Computed values

| Formula | Symmetry | System | Method | Remark | Result |
|---|---|---|---|---|---|
| Al₈Mo₃ | C2/m | Mo excess of 0.2 at.%, monoclinic cell setting with β = 101° | PBEsol + dilute-defect thermodynamics | the same calculation in r2SCAN missed its lab check on diffusion in compounds | effective activation energy at 300 °C of diffusion by the Al vacancy, formation plus migration (along a) 2.67 eV; effective activation energy at 300 °C of diffusion by the Al interstitial, formation plus migration (along a) 5.54 eV |
| [Si(H₂SiO₄)(OH)₃]− in water | - | tetrahedral, singlet, ligand bound by 1 O, protonated at O ×2; ligand, in any protonation state: silicate | B3LYP-D4/C-PCM with 12 explicit outer waters | - | mean bond length from Si to the ligand's O 1.616 Å; mean bond length from Si to hydroxide 1.638 Å; number of hydrogen bonds donated to the outer waters 5; number of hydrogen bonds accepted from the outer waters 7 |
| gaseous SeO2(OH)2 | - | name: dihydroxodioxoselenium | binary-encounter-Bethe (BEB) theory on Hartree-Fock orbitals with an ωB97M-V threshold | not checked against measurements | total electron-impact ionization cross section at 200 eV 7.31 Å²; total electron-impact ionization cross section at 500 eV 4.64 Å²; total electron-impact ionization cross section at 1000 eV 2.90 Å² |
| the gas-phase dissociation IrCl3(NH2) → IrCl2(NH2) + Cl | - | - | ωB97M-V//ωB97X-D3(BJ) | not checked against measurements | bond dissociation energy at 0 K 2.34 eV |
| aqueous B(OH)2-OB(OH)2 | - | before any attack on the bond shown by the dash | ωB97M-V/SMD//B3LYP-D4 | - | B-O Wiberg bond order (bond to the leaving group) 0.90; intrinsic atomic orbital charge on the central B 1.00 e; intrinsic atomic orbital charge on the leaving O -0.74 e; HOMO energy -11.818 eV; LUMO energy (may be a diffuse state) 0.534 eV |
| reaction MoO2(acac)2(g) + 4 HCHO(g) → Mo(s) + 2 C2H2(g) + 10 CO(g) + 9 H2(g) | - | acac: acetylacetonate | ωB97M-V with measured sublimation enthalpies | this method missed its lab check | reaction enthalpy at 298 K 10.54 eV |
| α-alumina | R-3c | point defect Ni_Al, charge +1, atom: Ni with 6 O at 1.88 to 1.90 Å, part of the defect | r²SCAN | - | Bader charge of Ni (ground state) 1.46 e |
| Ta | Im-3m | Sn on Ta's site at the 1/2⟨111⟩ screw dislocation, Burgers vector 1/2⟨111⟩, line along ⟨111⟩, one defect per 8.5 Å of line | GGA-PBEsol | - | distance from Sn to its nearest atom (at the core) 2.83 Å; Löwdin charge of Sn (at the core) -0.32 e; distance of its best site from the core's centre 3.0 Å; excess Voronoi volume of its best site in the clean core 0.6 % |
| gaseous AlH(PH3)⁻ | - | doublet, anion of: hydrido(phosphine)aluminium | ωB97X-D3(BJ) | - | Hirshfeld charge on the Al atom -0.60 e; Hirshfeld charge on the lone H on the central Al -0.26 e; Hirshfeld charge on the phosphine ligand -0.14 e; Hirshfeld spin population on the Al atom 0.66; Hirshfeld spin population on the lone H on the central Al 0.03; Hirshfeld spin population on the phosphine ligand 0.31 |
| gaseous RuCp | - | name: (cyclopentadienyl)ruthenium | ωB97M-V without VV10//ωB97X-D3(BJ) | - | dipole moment 1.66 D |
| amorphous Ta₂O₅ with 4.7 OH per 100 Å² of surface | - | reaction Hacac → acac* + H* (by O-H scission; Hacac = acetylacetone (enol)), simulation cell cross-section 1.27 nm² | r2SCAN+rVV10 | not checked against measurements; one patch of a glass that a learned potential made; the product is barely a minimum; the slab has a lower form | reaction energy (from the separated reactants to the adsorbed products) -1.16 eV |
| (100) face of Si₀.₅Ge₀.₅ with a dimer reconstruction of 2×1 periodicity and one chemisorbed chlorine per dimer atom | - | recoil ejection of SiCl from the surface, T = 0 K, supercell area 1.22 nm², outward normal recoil of the whole SiCl species, with its Si atom 2.03 Å deeper than the topmost atom and 3 Si–Ge bonds to the surface | RPBE on r2SCAN geometries | not checked against measurements | frozen-atom removal energy (to take neutral SiCl far away with every atom frozen) 4.58 eV |